DFT results

crystal, symmetry, case, measured, theory, result
BaPO3, P2_1/c, -, -, PBEsol, ΔEf -2.76 eV per atom
LiCo2Al3O8, R3m, -, -, r²SCAN, net spin moment 0.24 μB per atom
rocksalt SnSb, Fm-3m, -, -, PET-OMat-S (machine-learned potential), B0 48 GPa
ordered Al2Ge0.5Si0.5S5, Pmn2_1, (001) plane strained biaxially by -0.8%, -, PBE, directional harmonic mean hole mass ⟨1/mh*⟩⁻¹ 1.806 m_e; strain energy per atom 1.145 meV/atom; average in-plane stress (tensile positive) -0.834 GPa
AlB2-type ZrB2, P6/mmm, -, -, RPBE, N(E) within ~0.2 eV of EF 0.100 states/eV per atom
NiSi, Pmmn, "uniaxial [100] strain of -2.25%, laterally clamped", "unstrained NiSi (Pnma): band gap 0 eV (metallic, no gap)", PBEsol, theoretical energy gap 0.00 eV
CuBiO2, P4mm, -, -, PBEsol, N(E) within ~0.2 eV of EF 0.185 states/eV per atom; avg. Fermi velocity vF 5.310 10⁵ m/s
ordered InTe0.5S0.5, Ima2, under 3 GPa, -, PBE, theoretical energy gap 0.00 eV